Calculated properties

MoWSi2C4 (space group P3m1) | PET-OMAD-S (machine-learned potential) | lowest optical phonon at the zone centre (negative if imaginary): 98.89 cm⁻¹